Computed values

Crystal	Space group	System	Functional	Remark	Result
Zn3Be11S13	#1	-	r2SCAN meta-GGA	-	shear modulus μ 49 GPa; modulus of elasticity 121 GPa
MgHfNbN3	#44	(010) surface	DFT (PBEsol)	-	E_surf 1.53 J m⁻²
LuTe3 (lutetium tritelluride)	#63	-	r2SCAN+rVV10	with spin-orbit coupling	E_compound − E_competing phases 34 meV/atom
BeSi3As2	I-4m2	-	r2SCAN meta-GGA	-	heat of formation -0.18 eV/atom